formula	space group	theory	result
Fe2AsP3	Pm	r²SCAN	average Fe Bader charge 0.35 e; average As Bader charge -0.06 e; average P Bader charge -0.21 e
tetragonal Tl2TeBr6	#128	r2SCAN+rVV10	average Tl Bader charge 0.74 e; average Te Bader charge 1.42 e; average Br Bader charge -0.48 e
rhombohedral Rb2Pu(BO3)2	#166	r2SCAN+U	average Rb Bader charge 0.86 e; average Pu Bader charge 2.57 e; average B Bader charge 2.41 e; average O Bader charge -1.52 e
trigonal K3AcNb2O8	#164	r²SCAN	average K Bader charge 0.87 e; average Ac Bader charge 2.33 e; average Nb Bader charge 2.66 e; average O Bader charge -1.28 e
tetragonal ZnAu2O4	#141	r²SCAN	average Zn Bader charge 1.41 e; average Au Bader charge 1.20 e; average O Bader charge -0.95 e
triclinic C12H22N6O10	#2	r2SCAN+rVV10	average C Bader charge 0.66 e; average H Bader charge 0.33 e; average O Bader charge -0.75 e; average N Bader charge -1.27 e
orthorhombic KBrO4 (potassium perbromate)	#62	r²SCAN	average K Bader charge 0.91 e; average Br Bader charge 2.81 e; average O Bader charge -0.93 e
hexagonal YbCu2	#194	r²SCAN	average Yb Bader charge 1.21 e; average Cu Bader charge -0.61 e
triclinic C17H15NO3	#2	r2SCAN+rVV10	average C Bader charge 0.21 e; average H Bader charge 0.08 e; average O Bader charge -1.17 e; average N Bader charge -1.28 e
tetragonal Hf4AlSn	#97	r²SCAN	average Hf Bader charge 0.73 e; average Al Bader charge -0.79 e; average Sn Bader charge -2.14 e
MoMnRh2	I4/mmm	r²SCAN	average Mo Bader charge 0.73 e; average Mn Bader charge 0.67 e; average Rh Bader charge -0.70 e
monoclinic C16H12O3	#4	r2SCAN+rVV10	average C Bader charge 0.17 e; average H Bader charge 0.07 e; average O Bader charge -1.15 e
monoclinic CsAgSrBr4	#11	r2SCAN+rVV10	average Cs Bader charge 0.86 e; average Ag Bader charge 0.39 e; average Sr Bader charge 1.61 e; average Br Bader charge -0.71 e
YScMg	P4/nmm	r²SCAN	average Mg Bader charge -0.41 e
orthorhombic YFe2C2	#70	r²SCAN	average Y Bader charge 1.72 e; average Fe Bader charge 0.46 e; average C Bader charge -1.32 e
tetragonal Ni2PdCu9	#123	r²SCAN	average Ni Bader charge -0.07 e; average Pd Bader charge -0.40 e; average Cu Bader charge 0.06 e
orthorhombic Ca3AsN	-	r²SCAN	average Ca Bader charge 1.40 e; average As Bader charge -2.12 e; average N Bader charge -2.06 e
monoclinic Mg2Pd3Au2	#12	r²SCAN	average Mg Bader charge 1.62 e; average Pd Bader charge -0.50 e; average Au Bader charge -0.87 e
orthorhombic FrRbS2	#44	r2SCAN+rVV10	average Fr Bader charge 0.79 e; average Rb Bader charge 0.82 e; average S Bader charge -0.81 e
AgAsS2	P21	r²SCAN	average Ag Bader charge 0.44 e; average As Bader charge 0.87 e; average S Bader charge -0.66 e
monoclinic Mn5Pd6In	#10	r²SCAN	average Mn Bader charge 0.80 e; average Pd Bader charge -0.75 e; average In Bader charge 0.51 e
tetragonal Y3Fe4B4C3	#139	r²SCAN	average Y Bader charge 1.87 e; average Fe Bader charge 0.19 e; average B Bader charge 0.21 e; average C Bader charge -2.39 e
hexagonal Hf4ZnC2S	#187	r²SCAN	average Hf Bader charge 1.75 e; average Zn Bader charge -1.04 e; average C Bader charge -2.28 e; average S Bader charge -1.42 e
monoclinic C4H10N8NiS2	#15	r2SCAN+rVV10	average Ni Bader charge 1.00 e; average C Bader charge 1.37 e; average N Bader charge -1.29 e; average H Bader charge 0.45 e; average S Bader charge -0.31 e
orthorhombic Cs2PdI3Br	#38	r2SCAN+rVV10	average Cs Bader charge 0.83 e; average Pd Bader charge 0.24 e; average I Bader charge -0.44 e; average Br Bader charge -0.58 e
hexagonal TiMnSn	#194	r²SCAN	average Ti Bader charge 1.01 e; average Mn Bader charge -0.01 e; average Sn Bader charge -1.01 e
BaCaAu	P21/c	r²SCAN	average Ba Bader charge 1.11 e; average Ca Bader charge 1.09 e; average Au Bader charge -2.20 e
orthorhombic Ba2Mg5Ag3	#72	r²SCAN	average Ba Bader charge 1.18 e; average Mg Bader charge 0.77 e; average Ag Bader charge -2.08 e
rhombohedral K3CeNp3S8	#166	r2SCAN+rVV10	average K Bader charge 0.82 e; average Ce Bader charge 1.90 e; average Np Bader charge 1.93 e; average S Bader charge -1.27 e
calcium ferrite-type NaTi2O4	-	r2SCAN+U	average Na Bader charge 0.88 e; average Ti Bader charge 2.22 e; average O Bader charge -1.33 e
hexagonal Ta3B2As	#194	r²SCAN	average Ta Bader charge 1.51 e; average B Bader charge -1.69 e; average As Bader charge -1.16 e
TaIr3	P63/mmc	r²SCAN	average Ta Bader charge 1.77 e; average Ir Bader charge -0.59 e